Computed values

Within ωB97M-V//PBE0-D3(BJ), the gas-phase reaction VCl4 + H2O → VCl3(OH) + HCl (remark: not checked against measurements; the barrier from the reactants' complex may be much higher) is found to have an activation enthalpy at 298 K (one step, from separated reactants) of 38.7 kJ/mol, a Gibbs energy of activation at 298 K and 1 bar (one step, from separated reactants) of 80 kJ/mol, a Gibbs energy of activation at 500 K and 1 bar (one step, from separated reactants) of 108 kJ/mol and a Gibbs energy of activation at 700 K and 1 bar (one step, from separated reactants) of 136 kJ/mol.
MoO₂F₂ + N₂H₄ → MoO₂(NH₂NH)F + HF (gas-phase protonolysis) was studied in PW6B95-D3(BJ)//ωB97X-D3(BJ) (remark: the same calculation in ωB97M-V missed its lab check on activation energies; the saddle lies below the separated products), where its activation enthalpy at 298 K (from separated reactants, singlet path) equals 7.4 kJ/mol.
Within PW6B95-D3(BJ)//ωB97X-D3(BJ), SiH₂Cl₂ + HI → SiHCl₂I + H₂ (gas-phase protonolysis) (remark: the same calculation in ωB97M-V missed its lab check on activation energies) is found to have an activation enthalpy at 298 K (from separated reactants, singlet path) of 147.9 kJ/mol.
Within ωB97M-V//ωB97X-D3(BJ), gas-phase silyl group transfer between SiCl₄ and SiHCl₃ producing Si₂Cl₆ and HCl (remark: not checked against measurements) is found to have an activation enthalpy at 298 K (from separated reactants, singlet path) of 299.2 kJ/mol.